First-principles data

Q: What does PBEsol give for a Ti-on-Sc substitution in ScHf$_2$Pt$_2$ (space group P4/mbm) (1 in 6)?
A: The ΔE$_{sub}$ is 0.51 eV.

Task: estimate the HSE06 result for a Zn-on-Al substitution in ZrAuAl$_2$ (space group P4/mmm) (1 in 16) (remark: doubtful: it includes the strain energy of another functional's geometry).
Answer: ΔE$_{sub}$ 0.49 eV

Task: estimate the optPBE-vdW result for a Cl-on-S substitution (site 3 of 4) in Hg$_2$Zn$_3$S$_4$Se (space group Cm) (1 in 20) (remark: doubtful: it includes the strain energy of another functional's geometry).
Answer: ΔE$_{sub}$ 0.00 eV

Task: estimate the PBEsol result for Y substituting for Np in NpIn3 (space group Pm-3m) (1 in 8) (remark: doubtful).
Answer: ΔE$_{sub}$ -2.01 eV

Q: What does r2SCAN give for a Zn-on-Cd substitution in Cu$_2$CdSnS$_4$ (space group Pmn2$_1$) (1 in 4)?
A: The ΔE$_{sub}$ is -0.25 eV.

Q: What does r2SCAN give for an Ag-on-Pd substitution in ScPdP (space group P31m) (1 in 9)?
A: The ΔE$_{sub}$ is 1.52 eV.

Q: What does MACE-MPA-0 (machine-learned potential) give for Cu substituting for Cd (4-fold site) in Cd2OS (space group Pnma) (1 in 16) (remark: doubtful: it relaxed to a cell whose proportions differ from the given one's by over 8%)?
A: The ΔE$_{sub}$ is 1.19 eV.

Q: What does PBEsol give for Cd substituting for Fe in fcc Fe (space group Fm-3m) (1 in 27) (remark: doubtful)?
A: The ΔE$_{sub}$ is 1.72 eV.

Q: What does BEEF-vdW give for a Sn-on-Bi substitution in Au$_4$In$_7$Bi (space group P$\bar{4}$3m) (1 in 4) (remark: doubtful)?
A: The ΔE$_{sub}$ is -0.16 eV.

Q: What does vdW-DF3-opt1 give for a Sb-on-In substitution in ZB InAs (1 in 16) (remark: doubtful: it includes the strain energy of another functional's geometry)?
A: The ΔE$_{sub}$ is 1.62 eV.

Q: What does r2SCAN give for Sr substituting for Ba in BaMgTe2O7 (space group Ama2) (1 in 4)?
A: The ΔE$_{sub}$ is 0.25 eV.

Task: estimate the r²SCAN+rVV10 result for a Pb-on-Ga substitution (next to 4 As) in ordered GaAs$_{0.8}$Sb$_{0.2}$ (space group I$\bar{4}$) (1 in 20) (remark: doubtful: it includes the strain energy of another functional's geometry).
Answer: ΔE$_{sub}$ 1.72 eV